Simulation summary

Compound, Case, Method, Kinetic energy of the primary knock-on atom at 8.6 fs [eV], Kinetic energy of the primary knock-on atom at 12.52 fs [eV], Kinetic energy of the primary knock-on atom at 19.11 fs [eV], Kinetic energy of the primary knock-on atom at 28.5 fs [eV], Kinetic energy of the primary knock-on atom at 41.65 fs [eV], Kinetic energy of the primary knock-on atom at 63.11 fs [eV]
WSe2, "knocked-on tungsten atom, 2H polytype, bonded to 6 Se, 150-atom cell at 0 K, at r2SCAN+rVV10's lattice, kicked along [-1 0.5 0.5 0.29], 24° from pointing at a bonded neighbour, on a line that passes 1.0 Å from the Se atom 2.3 Å ahead, one trajectory after a recoil of 35.7 eV", r2SCAN molecular dynamics, 32.24, 28.03, 19.20, 12.57, 9.46, 6.14